Calculated properties

compound, symmetry, system, functional, ²⁷Al quadrupolar coupling constant [MHz], spin-up minus spin-down electron count in the atom's Voronoi cell [electrons]
alpha-Al2O3, R-3c, "Ca on Al's site next to F on O's site, charge +2, spin 1, about C1 symmetry, nucleus: Al with 6 O at 1.80 to 2.13 Å, 6.47 Å from the atom with the most spin", PBEsol on HSE06 geometries, -6.76, -0.002